Simulation summary

With HSE, we obtain for the (11-20) surface of In4AlP4Sb (Cm) (4.2 Å film) an ionization potential of 5.82 eV.

With GGA-PBEsol, we obtain for a (100) slab of Li2BaGeO4 (#121) (13.4 Å film) an ionization potential of 5.93 eV.

Calculations on a (10-11) slab of RaCa2As2 (#164) (11.2 Å film) with HISS+SOC yield an ionization potential of 3.60 eV.

Calculations on a sheet of HgPtCl6 (#12) (1 layer) with r²SCAN yield an ionization potential of 6.90 eV.

With HSE12s, we obtain for neutral antisite tin on the zirconium sublattice (SnZr) in a sheet of ZrSnS4 (36-atom cell) an ionization potential of 7.44 eV.

With GGA-PBEsol, we obtain for a (100) slab of CdZn4Te5 (#82) (9.7 Å film) an ionization potential of 5.25 eV.

With HSE, we obtain for a (001) slab of LaTaO4 (#88) (11.5 Å film) an ionization potential of 7.88 eV.

With HSE06+D3(BJ), we obtain for a sheet of VTeSe4 (#12) (2 layers) an ionization potential of 5.76 eV.

Calculations on a (100) slab of In2TeS4 (#87) (7.3 Å film) with r²SCAN yield an ionization potential of 6.17 eV.

Calculations on the (11-20) surface of Cs2Y2S3Te (P3m1) (4.1 Å film) with r2SCAN+D3(BJ) yield an ionization potential of 4.87 eV.

With HSE12s, we obtain for the (11-20) surface of CuIrS2 (R-3m) (14.3 Å film) an ionization potential of 5.85 eV.

With MS1, we obtain for a (110) slab of InTaO3 (#12) (12.5 Å film) an ionization potential of 5.58 eV.

With LDA, we obtain for a (11-20) slab of MgPb4S2Se3 (#160) (4.2 Å film) (remark: doubtful: the cells may differ in a second way, such as a distortion that only some of them made, so their differences needn't come from the stated change) an ionization potential of 5.24 eV.

With GGA-PBEsol, we obtain for the (010) surface of HfO2 (C2/m) (11.8 Å film) an ionization potential of 6.52 eV.

Calculations on a sheet of BiRhBr6 (C2) (1 layer) with HSE06+D3 yield an ionization potential of 7.25 eV.

With r²SCAN, we obtain for a (11-20) slab of LiNbO2 (#160) (10.1 Å film) an ionization potential of 3.11 eV.

With GGA-PBEsol, we obtain for a (100) film of CuGa2AsTe2 (about 10 Å thick (on the ordered crystal's own axes), with P for the outermost As) an ionization potential of 4.19 eV.

Calculations on a (100) slab of Ruddlesden–Popper NaLaTiO4 (3.7 Å film) with HSE12s yield an ionization potential of 6.74 eV.

Calculations on a (010) slab of MgCuInTe3 (#8) (6.6 Å film) with GGA-PBEsol yield an ionization potential of 4.88 eV.

With MGGAC, we obtain for a sheet of RhTeBr (#156) (1 layer) (remark: doubtful) an ionization potential of 6.17 eV.

Calculations on a (010) slab of roterbärite (CuPdBiSe3) (4.0 Å film) with r²SCAN yield an ionization potential of 5.18 eV.

With HISS, we obtain for a sheet of Zr2VSe6 (#148) (2 layers) an ionization potential of 6.05 eV.

Calculations on a (010) slab of SrLaCuSe3 (#11) (4.1 Å film) with HSE yield an ionization potential of 5.60 eV.

With r²SCAN, we obtain for the (100) surface of CdHg4STe4 (Imm2) (9.0 Å film) an ionization potential of 5.32 eV.

Calculations on a (001) slab of CsHg2GaTe4 (#23) (14.1 Å film) with HSE yield an ionization potential of 5.79 eV.

Calculations on a (010) slab of SrCa5S6 (#12) (12.1 Å film) with HSE yield an ionization potential of 5.08 eV.

Calculations on a sheet of Zr2TiS6 (#12) (1 layer) with r2SCAN+D3(BJ) yield an ionization potential of 6.57 eV.

Calculations on a (10-11) slab of SrAs2O6 (#193) (7.9 Å film) with MS-PBEl yield an ionization potential of 7.02 eV.

With LDA, we obtain for a (101) slab of K2OsO2Cl4 (#139) (5.4 Å film) an ionization potential of 6.07 eV.

With vdW-DF2, we obtain for a (001) slab of BaZnCl4 (#60) (10.2 Å film) an ionization potential of 8.09 eV.

With r²SCAN, we obtain for the (101) surface of BaCaPb (P4/nmm) (8.9 Å film) an ionization potential of 3.68 eV.

With LDA, we obtain for a sheet of Mo3S5Te (remark: doubtful) an ionization potential of 5.37 eV.